Simulation summary

[r2SCAN+rVV10] tetragonal BaLa2Se4 [I-42d, no. 122], 300 K: lattice thermal conductivity = 1.5 W/(m K), isotopically pure lattice thermal conductivity = 1.5 W/(m K), lattice thermal conductivity in 100 nm grains = 1.2 W/(m K), lattice thermal diffusivity = 1.0 mm²/s, isochoric heat capacity = 1.42 MJ/(m³ K), heat capacity weighted anharmonic linewidth percent of frequency = 1.5
[DFT (r2SCAN)] tetragonal BaLaMgRuO6 [I-4, no. 82] (remark: has imaginary modes): most imaginary phonon frequency = -44 cm-1, highest phonon frequency = 728 cm-1
[DFT (r2SCAN)] orthorhombic Rb4Mg3H10 [Cmce, no. 64], 300 K: frequency below which heat is carried in 100 nm grains (50%) = 42 cm-1, frequency below which heat is carried in 100 nm grains (90%) = 167 cm-1
[DFT (r2SCAN)] cubic ZnHfF6 [Fm-3m, no. 225]: cohesive energy with spin-orbit coupling = 5.10 eV/atom